PBE0-D3(BJ) predicts that the gas-phase reaction LaCl2 → LaCl + Cl has a La-Cl bond length to the leaving ligand in the reactant of 2.543 Å, a Wiberg-Mayer bond order to the leaving group (total) of 1.11, a relaxed force constant of the dissociating bond of 169 N/m, a net Bader charge on the leaving group in the reactant of -0.70 e and a non-ZPE-corrected dissociation energy to fragments in their unrelaxed geometries of 514 kJ mol⁻¹.